Crystal; Symmetry; System; Method; Remark; ⁸⁹Y Fermi contact coupling a_iso [MHz]; ⁸⁹Y uniaxial hyperfine constant (A∥ − a_iso)/2 [MHz]
cubic Y2O3; Ia-3; Ca on Y's site next to a vacancy of O, charge 0, spin 1/2, on the Y site with 6 O at a mean 2.28 Å, about C1 symmetry, nucleus: Y with 5 O at 2.17 to 2.31 Å, 3.71 Å from the atom with the most spin; DD-PBE0 on HSE06 geometries; the isotropic part lacks core polarization; -27.2; -4.17